First-principles data

the metathesis reaction TiI4 + Zn(C2H5)2 → Ti(C2H5)I3 + Zn(C2H5)I in the gas phase was studied in PBE0-D3(BJ)//ωB97X-D3(BJ) (remark: not checked against measurements; part of the path wasn't followed, so the barrier may be higher), where its activation enthalpy at 298 K relative to the separated reactants on the singlet surface equals -10.5 kJ mol⁻¹.

ZrO$_2$ in the tetragonal P42/nmc phase with 6.25% cerium substitution on the cation sublattice (ε$_{xx}$ = ε$_{yy}$ = -3% referred to the polar phase's (111) plane, this phase's own lowest-energy orientation, one SQS realization, Zr$_{30}$Ce$_2$O$_{64}$) was studied in r²SCAN+rVV10 (remark: the tetragonal cell is distorted, and is tetragonal only on average), where its Ce effective coordination number equals 7.3, its average bond length of Ce equals 2.295 Å, its Zr effective coordination number equals 6.2, its average bond length of Zr equals 2.132 Å, its O effective coordination number equals 3.2 and its average bond length of O equals 2.143 Å.

the reaction CH2C(C)CHC* → CH2CCHC* + C* on Ru(0001) precovered with 9.8 O per nm² (1.02 nm² cell) was studied in r²SCAN+rVV10//rev-vdW-DF2 (remark: the same calculation in rev-vdW-DF2 missed its lab check on clean surfaces' barriers; the barrier may be too high, as the path starts above the reactants' lowest state), where its E$_{TS}$(covered) − E$_{TS}$(clean), both relative to the gas phase equals 2.53 eV.

Within rev-vdW-DF2, the elementary step SiH$_4$(ads) + F(ads) → SiH$_3$(ads) + HF(ads) on the Si-terminated (10$\bar{1}$2) surface of TaSi$_2$ (remark: this method missed its lab check; the surface itself rearranges; the barrier may be far too high, as the path may not begin at the reactant's lowest pose) is found to have a reaction barrier referenced to the separately adsorbed reactants of 1.59 eV.

Within HSE06, isolated O adatom on an unsupported 1T-HfS$_2$ monolayer (remark: the same atoms are lower as another defect; one charge is never the lowest in HSE06 (negative U); such values missed their lab check) is found to have a (+2/+1) CTL above the VBM of 0.27 eV, a (+2/+1) CTL below the CBM of 1.91 eV, a (+2/+1) charge transition level relative to the vacuum level of -6.79 eV, a (+1/0) CTL above the VBM of 0.03 eV, a donor ionization energy (+1/0) of 2.15 eV and a (+1/0) charge transition level relative to the vacuum level of -7.03 eV.

Within r²SCAN+rVV10, YCp3 adsorbed on α-cristobalite SiO2(101) with 4.9 single silanols per nm² (adsorbed without dissociation, 0.61/nm²) is found to have a net atoms-in-molecules (Bader) charge on the adsorbate of 0.05 e and an adsorption-induced vacuum level shift of 0.04 eV.

Within PBEsol on r²SCAN+rVV10 geometries, a proton sitting on O at the 180° domain wall parallel to (100) in the polar orthorhombic Pca2₁ phase of ZrO$_2$ (tetragonal order retained and polar layers in registry across the DW, defect charge +1, site (0.25, 0.75, 0.25) of the nonpolar reference cell, O site coordination 3, 1 defect/51 Å² of DW, DW propagation by intra-tetrahedral O displacement) (remark: not checked against measurements; the fixed cell favours places midway through a step; depends on the cell's width; a lower path may be missing; uncorrected for its images' field, which can attract the wall) is found to have an easier-direction activation barrier for a domain-wall step across the defect of 0.493 eV, an energy barrier for the domain wall to step through the defect in the harder direction of 0.562 eV, a maximum cumulative energy rise as the domain wall passes the defect, easier direction of 0.605 eV and a highest overall energy barrier for domain-wall motion past the defect in the harder direction of 0.610 eV.

A Ga atom (bonded to 4 O; 3.42 Å from the defect) at an O vacancy (charge +2; the missing O was bonded to 1 In, 1 Ga and 2 Zn; nearest metals Zn at 1.7 Å, Zn at 2.1 Å, Ga at 2.3 Å, In at 2.7 Å and Zn at 3.1 Å) in amorphous oxide with a metal composition of In:Ga:Zn = 1:1:4 was studied in r2SCAN (remark: such values missed their lab check; a learned potential made the glass; the sign means little, as η is near 1), where its ⁷¹Ga QCC (C_Q) equals -18.2 MHz and its electric field gradient asymmetry parameter equals 1.

interstitial O in amorphous In-Ga-Zn oxide (In:Ga:Zn = 1:4:1) was studied in HISS (remark: a learned potential made the glass; not checked against measurements, and a related check on crystals missed), where its σ of ε(0/-2) over sites equals 0.28 eV and its standard deviation across defect sites of the 0/-2 thermodynamic transition level measured from the valence band edge equals 0.36 eV.

Within RPBE//rev-vdW-DF2, the reaction Ir(C2H4)2(Cp)* + O* → Ir(cyclo[CCHCHCHCH])(C2H4)2* + OH* on Ir(211) (remark: this method puts whole depositions too far uphill) is found to have a reaction energy relative to isolated adsorbed species, without coadsorbate interactions of -1.84 eV.

The reaction BuSH → SBu* + H* (by S-H scission, opening one of the surface's Si-Si bonds; BuSH = butanethiol) on OH/H-terminated Si(100)-(2×1) (one of each per dimer, all OH on the same side of the dimer row) (simulation cell cross-section 1.18 nm²) was studied in rev-vdW-DF2//r²SCAN+rVV10 (remark: not checked against measurements), where its energy of the adsorbed products relative to the separated reactants, with surface annealing equals -0.40 eV.

The reaction [C5H14NSi]* + MoCp2H2 → H* + [C5H14NSi]MoH(C5H5)2* (MoCp2H2 = bis(cyclopentadienyl)dihydridomolybdenum) at a full inhibitor layer of (dimethylamino)trimethylsilane (bound by SiMe3(NMe2) → SiC5H14N* + ½ H2; 2.0 per nm²) on clean W(110) surface (simulation cell cross-section 1.48 nm²) was studied in rev-vdW-DF2//r²SCAN+rVV10 (remark: not checked against measurements; a structure isn't fully relaxed; from a constrained structure, not a true saddle), where its energy of the transition state with respect to the separated reactants equals 3.70 eV and its E$_{TS}$ − E$_{IS}$, with the adsorbed state as initial state (IS) equals 4.27 eV.

Within RPBE//rev-vdW-DF2, W$_{17}$O$_{47}$ in P2/m (remark: not checked against measurements; open d shells are described poorly without a U) is found to have a ΔH$_f$ of -2.0 eV per atom.

monoclinic ZrO$_2$ (P21/c) alloyed with Zn and W at 3.12% and 3.12% of the metal sites, respectively (σ = 0, single SQS configuration, Zr$_{30}$ZnWO$_{64}$) was studied in PBEsol (remark: not checked against measurements), where its tr(ε$_∞$)/3 equals 5.38.

an isolated pair of neutral Mg and Ti atoms (lowest electronic state found, relative to the separate atoms) was studied in scalar-relativistic CCSD(T) (remark: not checked against measurements), where its interatomic potential energy U(r) at r = 0.45 Å equals 815.6 eV, its interatomic potential energy U(r) at r = 0.5 Å equals 596.3 eV, its interatomic potential energy U(r) at r = 0.6 Å equals 343.7 eV, its interatomic potential energy U(r) at r = 0.7 Å equals 217.4 eV, its interatomic potential energy U(r) at r = 0.8 Å equals 147.5 eV and its interatomic potential energy U(r) at r = 0.9 Å equals 102.8 eV.

Within r²SCAN with a full core hole, an O atom (neighbours Ga at 1.94 Å (which has 5 O), Zn at 2.02 Å (4 O), In at 2.11 Å (5 O), Zn at 2.27 Å (5 O)) in low-density non-crystalline InGaZnO$_4$ (mass density 5.53 g/cm³) (melt-quench model no. 4, without defects, 1 eV smearing, energy calibration from the experimental ZnO peak position) (remark: such values missed their lab check; a learned potential made the glass) is found to have an O K-edge XANES onset energy at σ = 0.25 Mb of 531.72 eV, an E$_{centroid}$ (O K-edge XAS, 528–548 eV) of 538.46 eV, an E$_{peak}$ (O K-edge XAS, peak 1 of 3) of 533.3 eV, an E$_{peak}$ (O K-edge XAS, 2nd of 3 peaks) of 536.1 eV and an energy of the 3rd of 3 peaks in the O K-edge XAS spectrum of 542.1 eV.

Within r²SCAN+rVV10, a free-standing (100) film of 6 cation layers cut from polar orthorhombic (Pca21) HfO2 (polar axis c, with 1 × (O replaced by 2 Cl) on each face per 25 Å² cell) (remark: not checked against measurements) is found to have a mean Bader charge of the cations in cation layer 1, counted inward from the surface and averaged over the two faces of 2.56 e, a mean Bader charge of the cations in cation layer 2, counted inward from the surface and averaged over the two faces of 2.65 e and a mean Bader charge of the cations in cation layer 3, counted inward from the surface and averaged over the two faces of 2.66 e.

Within LDA, perovskite SrHfO3 with 1 Sr for Hf and 1 O vacancy in 8 formula units (lowest arrangement found, stress-free, space group P1, pseudocubic axes a ≤ b ≤ c) (remark: not checked against measurements; includes local shifts around the defects) is found to have a mean polar displacement Δ_Hf along a of 0.057 Å, a b component of the average Hf polar displacement of 0.017 Å, a mean Hf polar displacement along the c axis of 0.034 Å and a formal-charge ionic polarization of 12.2 μC/cm2.

Within HSE06 ΔSCF on r²SCAN geometries, the P-vacancy pair (P$_{Si}$–V$_{N}$) in β-trisilicon tetranitride (charge 0, on the N site with 3 Si at 1.73 to 1.74 Å, atom: N with 1 P at 1.72 Å and 2 Si at 1.74 to 1.76 Å, 1.7 Å from the defect) (remark: such values missed their lab check) is found to have a N 1s binding energy shift with respect to the corresponding site in the pristine bulk of 0.34 eV and a N 1s core-level binding energy shift relative to the average over N sites in the perfect crystal of 0.44 eV.

the Si-Si bond-breaking attack of NH$_2$O⁻(aq) on the Si(SiH$_3$)$_2$(OH)-SiH$_3$ cluster model of silicon (microsolvated by 3 extra waters, 1 mol/L etchant, associative route) was studied in r²SCAN-D4/SMD//B3LYP-D4 (remark: this method missed its lab check), where its relative Gibbs energy of the post-reaction complex (25 °C, separated reactants as zero) equals -87.7 kJ mol⁻¹.

Within optB88-vdW//rev-vdW-DF2, SiH$_4$ surface species on an MoSi$_2$(112) slab (tetragonal, Si-terminated) (remark: the same calculation in rev-vdW-DF2 missed its lab check on binding energies) is found to have a Gibbs adsorption energy within the harmonic approximation at 200 °C and 10 Pa of 0.64 eV, a Gibbs adsorption energy within the harmonic approximation at 300 °C and 10 Pa of 0.82 eV and a Gibbs adsorption energy within the harmonic approximation at 400 °C and 10 Pa of 0.99 eV.

Within rev-vdW-DF2, an ordered monolayer of the thiol C10H5F17S (R-SH → RS* + H*, R = 1H,1H,2H,2H-perfluorodecyl, H* on a surface anion) on bare wurtzite ZnO(10-10) (2.39 molecules per nm², 2 per cell) (remark: this kind of calculation missed its lab check; such tilts were far too large) is found to have an average angle between the molecular tails and the surface normal of 56 deg.

Within r2SCAN, SiC (carborundum) in F$\bar{4}$3m (fully relaxed (111)[1$\bar{1}$0] shear deformation) is found to have an energy increase ΔE relative to the unsheared crystal at 42% shear strain of 687.9 meV/atom.

SiClI$_3$* -> SiClI$_2$* + I* on δ-Ni$_2$Si(100) with Ni termination, in the b < a < c setting was studied in harmonic transition-state theory on rev-vdW-DF2 (remark: this method missed its lab check on barriers; the saddle has no imaginary mode on a rigid slab; the barrier may be too low, as DFT didn't follow the whole path; the saddle is mainly another motion than the bond's breaking), where its log10(k$_1$/s⁻¹), forward step, T = 200 °C equals 12.3, its log10(k$_1$/s⁻¹), forward step, T = 300 °C equals 12.4, its log10(k$_1$/s⁻¹), forward step, T = 400 °C equals 12.4 and its base-10 logarithm of the reactive sticking coefficient at 300 °C equals 0.0.